Computed values

MgYNO (P4/mmm) | PBEsol (remark: doubtful) | hole effective mass mh* harmonically averaged over directions 0.302 m₀
SnAl2ZnN4 (I-4, #82) | mBJ | hole effective mass mh* harmonically averaged over directions 0.806 m₀
Sn2HfSiO8 (Cmmm) | PBEsol | hole effective mass mh* harmonically averaged over directions 1.767 m₀ | polycrystalline shear modulus in the Voigt-Reuss-Hill approximation 110.6 GPa | aggregate Young's modulus Y (VRH) 284.0 GPa | Poisson's ratio (Hill) 0.284 | longitudinal sound velocity vl (polycrystalline) 7.161 km s⁻¹
SrBaLi2Sb2 (P-3m1, #164) | r2SCAN | hole effective mass mh* harmonically averaged over directions 0.235 m₀